Calculated properties

Task: estimate the PBE result for In₂ScAlN₄ (indium scandium aluminum nitride) (Pm) (at the lattice parameters of In₂GaAlN₄).
Answer: m_e* 0.21 m₀

Task: estimate the PET-MAD-S 1.6 (machine-learned potential) result for ordered Ga₀.₇₅Al₀.₂₅Sb (Amm2).
Answer: V/N 29.1 Å3/atom

Q: What does MACE-MPA-0+D3(BJ) (machine-learned potential) give for HfGeSi₂O₈ (C2)?
A: The compression modulus is 16 GPa.

Q: What does r²SCAN give for CdZnIn₄O₈ (cadmium zinc indium oxide) (F4̄3m) (uniaxial strain ε = -0.75% along [001])?
A: The m_e* is 0.20 m₀.

Q: What does HSE06@PBE give for KLaZr₂O₆ (potassium lanthanum zirconium oxide) (Pmm2)?
A: The calculated band gap E_g is 5.27 eV.

Task: estimate the PBE result for ordered GeS₀.₅Se₁.₅ (C2).
Answer: modulus of rigidity (Hill average) 11.03 GPa, VRH Young's modulus 26.86 GPa, VRH Poisson's ratio 0.217, speed of sound (longitudinal, polycrystalline) 2.763 km s⁻¹ and shear sound speed (polycrystalline) 1.660 km s⁻¹

Task: estimate the rev-vdW-DF2 result for KLiTa₂O₆ (potassium lithium tantalum oxide) (R3).
Answer: m_e* 0.64 m₀

Q: What does optB88-vdW give for a two-dimensional structure of ZrPtS₂Se₂ (remark: doubtful)?
A: The EA is 5.14 eV.

Q: What does PBE+D3(BJ) give for Cs2SiF6 (Fm-3m)?
A: The calculated band gap E_g is 7.04 eV.

Task: estimate the PBEsol result for CoTe (cobalt telluride) (P6₃/mmc).
Answer: DOS at the Fermi level 0.727 states/eV per atom and ⟨v_F⟩ 3.888 10⁵ m/s

Q: What does PBEsol give for WC-type MoP?
A: The lowest optical-branch frequency at the BZ center (negative for an imaginary mode) is 411.4 cm-1.

Q: What does SevenNet-0 (machine-learned potential) give for C14 Laves phase NbFe₂ (biaxially strained by -3% in the (0001) plane)?
A: The strain energy E_s is 16.75 meV/atom and the half-trace of the in-plane stress tensor (compression negative) is -7.427 GPa.

Task: estimate the r²SCAN result for orthorhombic tridymite (SiO₂) (C222₁) (uniaxial strain ε = +1.5% along [010]).
Answer: calculated band gap E_g 6.30 eV
When unstrained SiO2 (phase not stated) is measured, the band gap is 9.0 eV (300 K).

Task: estimate the WC result for Sr2NiCoO6 (P4/mmm).
Answer: magnetic moment 0.37 μB per atom

Q: What does PBE give for ScLaBiFeO6 (R3) (+1.6% biaxial strain in the (0001) plane)?
A: The largest local spin magnetic moment μ_spin is 4.125 μB.

Q: What does LDA give for β-Ge3N4 (P63/m) (remark: doubtful: it includes the strain energy of another functional's geometry)?
A: The formation energy from the elements is -0.46 eV/atom.
Measurements on Ge3N4 (phase not stated) find a formation enthalpy of -61.9 kJ/mol (298 K).

Q: What does PBE give for NaAu3Se2 (P-3m1)?
A: The elastic constant C44 is 4.86 GPa.

Task: estimate the PBEsol result for LaInO3 (R-3c) (+2% uniaxial strain along [0001]).
Answer: mean transverse normal strain -0.445 %

Task: estimate the PBE result for bcc Mo (under 20 GPa pressure).
Answer: lattice parameter a 3.089 Å, mass density 10.81 g cm⁻³, average distance from each atom to its closest neighbor 2.675 Å, minimum first-shell distance around Mo 2.675 Å, d_max from Mo to its first coordination shell 2.675 Å and volume change -6.509 %
In the lab, Mo (Im-3m) at ambient pressure shows a density of 10.28 g/cm³. In the lab, Mo (bcc, Im-3m) at ambient pressure shows a = 3.15 Å (298 K).

Task: estimate the HSE06 result for HfGeO₄ (Cmmm).
Answer: calculated direct band gap 3.148 eV

Task: estimate the PBEsol result for the Mn-Fe-Ni compound MnFeNi (P3m1).
Answer: ρλ figure of merit for basal-plane transport 4.253 10⁻¹⁶ Ω m² and product of resistivity and electron mean free path along the c direction 15.01 10⁻¹⁶ Ω m²

Q: What does r²SCAN give for Zr₃SnO₈ (zirconium tin oxide) (Immm) (remark: without LO-TO splitting)?
A: The highest optical phonon frequency at Γ is 772 cm-1.

Q: What does PBEsol give for CoPd₃SiGe₃ (Pm)?
A: The V/N is 14.7 Å3/atom.

Task: estimate the HSE03 result for Li3BiS3 (R3c) (at 15 GPa).
Answer: calculated band gap E_g 2.33 eV